Q: What does PBE0-D3(BJ)//ωB97X-D3(BJ) give for the gas-phase ion-pair formation e⁻ + ScCl2(OtBu) → ScCl2⁻ + OtBu⁺ (rearranged) + e⁻ (remark: not checked against measurements)?
A: The thermochemical threshold energy at 0 K is 9.53 eV.

Q: What does transition-state theory on r²SCAN+rVV10 give for the reaction SiCl3* → SiCl2* + Cl* (further dissociation; following Si2Cl6 → SiCl3* + SiCl3*; the grafted Si is bonded to no atom of the surface; SiCl3 = trichlorosilyl) on bare TiN(100) (1.16 nm² cell) (remark: not checked against measurements; its electronic state is in doubt)?
A: The log10 of the rate constant of crossing the barrier in s⁻¹ (100 °C) is 2.6, the log10 of the rate constant of crossing the barrier in s⁻¹ (200 °C) is 4.9, the log10 of the rate constant of crossing the barrier in s⁻¹ (300 °C) is 6.3 and the log10 of the rate constant of crossing the barrier in s⁻¹ (400 °C) is 7.3.